compound	space group	case	method	remark	result
Ir (iridium)	Fm-3m	self-supporting film (orientation (100), thickness 5.01 nm), 26 atomic layers, 300 K, current along [011]	DFT (r2SCAN)	not checked against measurements	Sharvin conductance per unit width with E_F shifted by -0.2 eV 104 G₀/nm; Sharvin conductance per unit width with E_F shifted by -0.1 eV 104 G₀/nm; Sharvin conductance per unit width with E_F shifted by +0.1 eV 109 G₀/nm; Sharvin conductance per unit width with E_F shifted by +0.2 eV 111 G₀/nm
strontium and tantalum co-doped HfO₂, antipolar orthorhombic phase (Pbca), at 6.25% and 12.5% of cation sites, respectively	-	stress-free, one quasi-random Hf26Ta4Sr2O64 cell	r²SCAN+rVV10	-	average Bader charge per Ta atom 3.03 e; average Bader charge per Hf atom 2.73 e; average Bader charge per Sr atom 1.58 e; average Bader charge per O atom -1.35 e
fluorinated α-phase Al₂O₃(0001), 15.3 bridging fluorine atoms per square nanometre	-	recoil ejection of F from the surface, kick 25° from the outward normal at a random open azimuth to the F atom, which has 2 F-Al bonds to the surface and is outermost, 1.37 nm² cell at 0 K, one trajectory after a recoil of 9.549 eV	r²SCAN molecular dynamics	-	F_restoring on F at t = 6.6 fs 3.74 eV/Å; F_restoring on F at t = 13.12 fs 3.27 eV/Å; F_restoring on F at t = 20.9 fs 2.33 eV/Å; F_restoring on F at t = 30.24 fs 1.71 eV/Å; F_restoring on F at t = 41.29 fs 0.93 eV/Å; F_restoring on F at t = 53.9 fs 0.47 eV/Å
V_O defect in the interface region of HfSiO₄ on Si(001)	-	0.7 Å into the amorphous HfSiO4 from interface 2, the lower (001) face of Si against HfSiO4, at a site bonded to 2 Hf + 1 Si	hybrid DFT (HSE06)	one site in one model; not converged with the cell's size; a lower structure may be missing; this method missed its lab check	U_eff (q = +1) -0.27 eV
the reaction SiH2I2* → SiH2I* + I* on Co/Si-terminated CoSi(100) precovered with 13.7 Si per nm²	-	1.17 nm² cell	RPBE//rev-vdW-DF2	the reactant is unbound in this method, so this means little	E_a from the adsorbed reactant 0.51 eV
amorphous In-Ga-Zn oxide (In:Ga:Zn = 5:1:3)	-	O atom (neighbours Ga at 1.79 Å (which has 3 O), In at 2.04 Å (4 O), Zn at 2.09 Å (3 O); 1.66 Å from the defect) at an O vacancy holding one H (charge 0; as H on metal; the missing O was bonded to 1 Ga and 2 Zn; nearest metals Zn at 1.6 Å, Zn at 2.0 Å, Ga at 2.3 Å, In at 3.1 Å and Ga at 3.4 Å)	LAK on r²SCAN geometries	a learned potential made the glass; it may ionize in a larger cell; this form is never the stable one in HSE06	site-projected s spin magnetisation (PAW sphere) 0.007 electrons; α minus β p-electron population in the atom's PAW sphere 0.072 electrons
Si–O bond cleavage in SiF₃-OSiH₃ (a cluster model of SiO₂) by F⁻ in aqueous solution	-	1 further explicit water, etchant at 1 mol/L, associative path	LC-ωPBE-D3(BJ)/SMD//B3LYP-D4	this method missed its lab check; with so few waters the barrier may be far off	ΔG‡ at 25 °C (maximum rise in G from the reactants or any prior on- or off-path minimum) 72.7 kJ/mol; log10 of the Eyring rate constant per bond (s⁻¹) at 25 °C and 1 M etchant 0.1
decomposition of WO₂Cl₂* to WOCl₂* + O* over silicon-terminated tetragonal WSi₂(112) with preadsorbed chlorine (8.0 atoms/nm²)	-	1.24 nm² cell	r²SCAN+rVV10//rev-vdW-DF2	the same calculation in rev-vdW-DF2 missed its lab check on clean surfaces' barriers; the layer has a lower arrangement that the search missed; the surface itself rearranges; the layer rearranges into a higher form than its reference, and a lower one may exist; may include a further rebuilding of the surface	transition-state energy referenced to the vapour-phase reactant -0.33 eV; ΔE_a,app (covered − clean), with gas-phase reference states 1.83 eV
HfZrO₄ (HZO)	Pc	N atom occupying an O lattice site, on the O site with 2 Hf + 1 Zr neighbours at a mean 2.11 Å, net spin 1 μB at charge +2 and 0 μB at charge +1, in a metastable form at charge +1	hybrid DFT (HSE06)	the host also self-traps holes; such values missed their lab check	emission linewidth at 0 K for hole capture by the +1 charge state 0.55 eV
4H-silicon carbide	P6₃mc	Ge-F pair (Ge_Si–F_C), 4H polytype, charge +3, on the C site with 4 Si at 1.88 to 1.90 Å and the Si site with 4 C at 1.89 to 1.90 Å, atom: Ge with 3 C at 1.89 Å and 1 F at 2.36 Å, part of the defect	DFT (r2SCAN)	-	ground-state Bader charge of Ge 1.50 e
bare (10-10)-oriented GaN surface	-	ordered monolayer of the phosphonic acid C8H19O3P (R-PO(OH)2 → RPO3H* + H*, R = octyl, H* on a surface anion)	r²SCAN+rVV10 on rev-vdW-DF2 geometries	not checked against measurements; a small difference, which magnifies errors; at one density or more, protons moved, so the layer isn't quite the equation's product	differential reaction energy per molecule from 2.43 to 3.04 molecules/nm² (negative = favorable) -6.6 eV; differential reaction energy per molecule from 3.04 to 4.06 molecules/nm² (negative = favorable) -2.4 eV
Pt(111) with adsorbed CF₂O	-	-	optB88-vdW//rev-vdW-DF2	the same calculation in rev-vdW-DF2 missed its lab check on binding energies	Gibbs adsorption energy within the harmonic approximation at 200 °C and 10 Pa 0.80 eV; Gibbs adsorption energy within the harmonic approximation at 300 °C and 10 Pa 1.01 eV; Gibbs adsorption energy within the harmonic approximation at 400 °C and 10 Pa 1.21 eV
bare GaAs(110)	-	C atom (bonded to O and Co; one of 2 alike) of intact adsorbed CoCp(CO)2, coverage 0.74 per nm²	r²SCAN on r²SCAN+rVV10 geometries	-	ground-state Bader charge of C 1.00 e
V_Si near the interface of Hf₀.₅Zr₀.₅O₂-capped SiO₂ on Si(001)	-	1.7 Å into the Si from interface 1, the upper (001) face of Si against SiO2, at a site bonded to 4 Si	HISS	one site in one model; one charge is only metastable; a nearby site is lower; a lower state of another sort isn't counted; includes a wider rearrangement of the stack; not converged with the cell's size; the same calculation in HSE06 missed its lab check	thermodynamic charge-state transition energy (0/-2) from the top of the silicon valence band 1.53 eV; thermodynamic charge-state transition energy (-1/-2) from the top of the silicon valence band 1.53 eV
reaction AlCl* → Al* + Cl* on Al/Rh-terminated RhAl(110) precovered with 8.9 O per nm²	-	1.01 nm² cell	harmonic transition-state theory on RPBE//rev-vdW-DF2	the surface itself rearranges; the saddle has no imaginary mode on a rigid slab; the layer rearranges into a higher form than its reference, and a lower one may exist; may include a further rebuilding of the surface	log10 of the backward rate constant in site⁻¹ s⁻¹ at 300 °C and unit coverages 2.4
zinc-blende indium(III) phosphide	-	vacancy-S pair (V_P–S_P), charge +1, spin 1/2, about C1 symmetry	hybrid DFT (HSE06)	this charge is never the stable one	integrated spin density summed over all In sites 0.67 electrons; integrated spin density summed over all P sites 0.31 electrons; integrated spin density summed over all S sites 0.02 electrons
a 4-layer stack of WS2 in AbA BcB CaC AbA stacking	-	sites lettered from the bottom, anions in capitals	rev-vdW-DF2	not checked against measurements; this method probably binds layers somewhat too strongly	interlayer binding energy per van der Waals gap 22.50 meV/Å^2
m-hafnium dioxide	-	Ti-Mg pair (Ti_Hf–Mg_Hf), net spin 0 μB at charge 0 and 1 μB at charge -1, in a metastable form at charge 0	hybrid DFT (HSE06)	may be a broken-symmetry spin state; one charge is never the lowest (negative U); the host also self-traps holes; such energies were too low in their lab check	Franck-Condon photoionization energy for hole release from charge 0 1.64 eV
H-terminated Si(100)-(2×1) (one H per dimer atom)	-	C atom (in C7H9Mn; bonded to 2 H and 2 C) of the adsorbed product of the step Si-H* + Mn(EtCp)2 → Si-Mn(EtCp)* + EtCpH, coverage 0.85 per nm²	r²SCAN+rVV10	the product may have lower forms	length of the shortest carbon–hydrogen bond 1.09 Å; max. C-H bond distance 1.10 Å; d_min(C–C) 1.50 Å; d_max(C–C) 1.53 Å; z − z(top heavy atom of the adsorbate-free surface) 3.8 Å
m-phase HfO₂ (P21/c) containing magnesium at 6.25% and molybdenum at 6.25% of all cations	-	stress-free, one quasi-random Hf28Mg2Mo2O64 cell	DFT-LDA	not checked against measurements	E − E_Pca2_1 -42.4 meV per formula unit
Si(OH)₃-Si(SiH₃)(GeH₃)₂/H2O etch reaction (SiGe cluster model, Si-Si bond breaking, aqueous)	-	3 further explicit waters, in pure water, associative path	ωB97M-V/SMD//B3LYP-D4	this method missed its lab check	electronic energy of the product complex relative to the isolated reactants -134.2 kJ/mol
gas-phase protolysis Ru(MeCp)2 + HCOOH → Ru(HCOO)(MeCp) + MeCpH	-	MeCpH: 1-methylcyclopentadiene	r²SCAN-D4//ωB97X-D3(BJ)	the same calculation in ωB97M-V missed its lab check on activation energies; the saddle lies below the separated products	activation enthalpy ΔH‡ at 298 K for the singlet pathway from isolated reactants 152.7 kJ/mol
clean Al(111)	-	O atom (bonded to C and Al, and to Al of the surface) of intact adsorbed AlMe2(OiPr), coverage 0.91 per nm²	PBEsol ΔSCF on r²SCAN+rVV10 geometries	not checked against measurements	core-level O 1s binding-energy shift (relative to O bonded to C and Al in gaseous AlMe2(OiPr), after adding the adsorbate-free surface's work function) -0.52 eV
the gas-phase protolysis HfFI3 + HI → HfI4 + HF	-	-	ωB97X-D3(BJ)	-	new Hf–I bond length in the first product 2.64 Å; Mayer's bond order for the new hafnium-iodine bond in the first-listed product 1.26; net atomic charge of Hf in the first product by Hirshfeld partitioning 0.39 e; H–F internuclear separation for the new bond in the second-listed product 0.93 Å; BO_Mayer(H–F) of the new bond in product 2 0.97